{"formula": "Au-In-Sn compound Au₂InSn", "sg": "R3m, no. 160", "xc": "HSE06", "remark": "doubtful", "mean Fermi velocity [10⁵ m/s]": 11.82}
{"formula": "Pb2HfNbO6", "sg": "R3m", "xc": "SevenNet-l3i5 (machine-learned potential)", "formation energy [eV/atom]": -2.22}
{"formula": "S1 Se2", "sg": "C2, no. 5", "case": "(010) in-plane biaxial strain of +1%", "xc": "r2SCAN+rVV10", "remark": "doubtful: it relaxed to a cell whose proportions differ from the given one's by over 8%", "volume [Å³/atom]": 26.2}
{"formula": "CoRh2Pt", "sg": "I-4m2", "xc": "HSE06", "remark": "doubtful", "formation energy [eV/atom]": -0.23}
{"formula": "Mo-Ir-Ni compound Mo₂IrNi", "sg": "Cmmm, no. 65", "xc": "MACE-MPA-0 (machine-learned potential)", "bulk modulus [GPa]": 291}
{"formula": "manganese germanide Mn₂Ge", "sg": "P6₃/mmc, no. 194", "xc": "HSE06", "remark": "doubtful; without LO-TO splitting", "highest zone-center phonon [cm-1]": 222}
{"formula": "In4GeS3", "sg": "I4/mmm", "case": "+1% uniaxial strain along [100]", "xc": "HSE06", "computed band gap [eV]": 0.00}
{"formula": "Mg-Zr-Au compound MgZr₂Au₃", "sg": "P4/mmm, no. 123", "xc": "LDA", "remark": "doubtful: it includes the strain energy of another functional's geometry", "formation energy [eV/atom]": -0.58}